DFT results

Calculations on the (10-11) facet of AgIn12Bi6 [R-3, no. 148] (16.2 Å film) with BEEF-vdW yield a density of states within about 0.2 eV of the Fermi level of 0.465 states/eV per atom.
With vdW-DF-cx, we obtain for Mg4Pt4ZnIn3 [P-43m, no. 215] (remark: doubtful: it includes the strain energy of another functional's geometry) an energy of mixing from MgPtIn and MgPtZn in the F-43m structure of 11.99 meV/atom.
With WC, we obtain for the (11-20) surface of Rb2RhF6 [P-3m1] (5.9 Å film) a magnetic moment of 0.1 μB per atom.
With DFT-r2SCAN, we obtain for neutral Se_Pt (site 1 of 4) in TiPt4S3Se7 [P3m1, no. 156] (45-atom cell, from the pure elements) (remark: doubtful: it includes the strain energy of another functional's geometry) a formation energy of 2.1 eV.
Calculations on Al_Ga in BaMnGa3 [P4/mmm, no. 123] (1 in 18) with DFT-r2SCAN yield a substitution energy of 0.4 eV.
With PET-OMat-S (machine-learned potential), we obtain for Mn substituting for Rh in L12 TaRh3 [Pm-3m] (1 in 24) a substitution energy of 0.7 eV.
Calculations on a 2D sheet of ordered Hf0.5Zr0.25Ti0.25S2 [Pm, no. 6] (2 layers) with r2SCAN+D3(BJ) yield an ionization energy of 6.5 eV.
Calculations on neutral Cu_In (site 1 of 2) in Au12CuIn3 [P4/mmm, no. 123] (32-atom cell, from the pure elements) with DFT-r2SCAN yield a formation energy of 0.5 eV.